## perovskite cell of 8 SrZrO3 units with 2 of its zirconium atoms replaced by tin, one special quasirandom structure relaxed to zero stress, space group P21/m, pseudocubic a ≤ b ≤ c
LDA results
remark: the same calculation in PBEsol on the r2SCAN+rVV10 structure missed its lab check
optical permittivity along a: 4.52
optical permittivity along b: 4.56
optical permittivity along c: 4.55

## amorphous multicomponent oxide with In, Ga and Zn cations in a mole ratio of 2:3:1, Ga atom (bonded to 4 O; 2.76 Å from the defect) at interstitial H (charge +1; as a hydroxyl; nearest metals Ga at 2.6 Å, Ga at 2.6 Å, In at 2.7 Å, Zn at 2.8 Å and Ga at 2.8 Å)
r²SCAN results
remark: such values missed their lab check; a learned potential made the glass; includes a lasting rearrangement of the glass
quadrupole coupling C_Q of ⁷¹Ga: 18.6 MHz
field-gradient asymmetry η: 0.76

## alpha-quartz GeO2 (P3121), Ag_{i} center
DD-RSH-CAM results
remark: this charge state isn't settled
distance from the Ag atom to its nearest neighbour, O (charge +4): 2.07 Å
distance from the Ag atom to its nearest neighbour, O (charge +3): 2.12 Å
distance from the Ag atom to its nearest neighbour, O (charge +2): 2.03 Å
distance from the Ag atom to its nearest neighbour, O (charge +1): 2.21 Å
distance from the Ag atom to its nearest neighbour, O (charge 0): 2.24 Å

## ordered Hf0.5Zr0.5O2 (Pc), La_{Hf}-F_{O} pair, polar orthorhombic phase, Hf and Zr in alternate (001) planes, charge -1, spin 1/2, on the O site with 1 Hf and 2 Zr at a mean 2.11 Å, about C1 symmetry, nucleus: Zr with 7 O at 2.07 to 2.21 Å, 3.31 Å from the atom with the most spin
PBEsol on HSE06 geometries results
net spin on the atom (in its Voronoi cell): 0.117 electrons

## vacancy on the Ga site near the interface of Al2O3 and In0.5Ga0.5As (110), 1.0 Å from interface 1 toward the In0.5Ga0.5As bulk, top (110) In0.5Ga0.5As/Al2O3 boundary, bonds to 3 As + 1 O
r²SCAN results
remark: one site in one model; includes a wider rearrangement of the stack; the carrier is trapped on other atoms nearby; not converged with the cell's size; the same calculation in HSE06 missed its lab check
effective correlation energy U (charge -1): 1.14 eV
effective correlation energy U (charge -2): -0.33 eV

## heavily W-doped α-Ga2O3 (R-3c), [W] = 6.5×10²⁰ cm⁻³ (1.56% of Ga sites), periodically doped with neutral impurities, r2SCAN cell parameters from before doping, excluding SOC
r²SCAN results
remark: not checked against measurements
computed mean energy of the majority-spin W d level in the gap (above the valence band edge): 3.49 eV
computed bottom of the majority-spin W d level in the gap (above the valence band edge): 3.45 eV
computed top of the majority-spin W d level in the gap (above the valence band edge): 3.59 eV
filling of the majority-spin W d level in the gap: 98 %
share on W of the majority-spin W d level in the gap: 78 %

## c-Si, Te_{Si}-Se_{Si} pair, charge +1, spin 1/2, about C3v symmetry, nucleus: Si with 4 Si at 2.35 to 2.36 Å, 3.87 Å from the atom with the most spin, mean of 3 alike
PBEsol on HSE06 geometries results
remark: probably depends on the cell's size; sensitive to the k-mesh; the isotropic part lacks core polarization
isotropic ²⁹Si hyperfine coupling a: -11.9 MHz
axial ²⁹Si hyperfine coupling b (A∥ = a + 2b): -0.51 MHz

## Ni(acac)2 adsorbed on Al-terminated Ni2Al3(10-11), acac: acetylacetonate
r2SCAN+rVV10//rev-vdW-DF2 results
remark: the same calculation in rev-vdW-DF2 missed its lab check
adsorption energy (negative if bound): -5.71 eV
formation energy (against Ni(s), CH4(g), H2O(g) and H2(g)): 6.70 eV

## HF-covered rutile SnO2(110) (1.6 HF/nm², initially bare), removal of one surface atom as H2O(g), 1.29 nm² surface cell
HSE06//r2SCAN+rVV10 results
remark: not checked against measurements; an upper bound; sensitive to the slab's thickness
removal energy (at the easiest site found, with any ligands taken from the surface): 3.95 eV

## neutral complex [Ta(C6H10NO4)(OH)2(H2O)] in water, distorted pentagonal bipyramidal, singlet, ligand bound by 2 alcohol O, 1 amine N and 1 carboxyl O; ligand, in any protonation state: bicinate
B3LYP-D4/C-PCM with no outer waters results
O-H bond length of the most positive H: 0.971 Å
zero-point energy: 584.8 kJ/mol
coordination number of Ta: 7

## zinc-blende GaP, V_{P}-Mg_{Ga} pair, charge -1, spin 1/2, about Cs symmetry, nucleus: Ga with 3 P at 2.38 to 2.41 Å, with the most spin
HSE06 results
remark: the isotropic part lacks core polarization
principal ⁶⁹Ga hyperfine value (smallest in size): 1760 MHz
principal ⁶⁹Ga hyperfine value (middle in size): 1765 MHz
principal ⁶⁹Ga hyperfine value (largest in size): 1981 MHz

## single CuInP2S6-type layer of AgScP2S6, undistorted form, lattice and atoms fully relaxed
r2SCAN+rVV10 results
remark: not checked against measurements; it has no polar well
energy relative to the polar form: -0.01 meV per 10-atom cell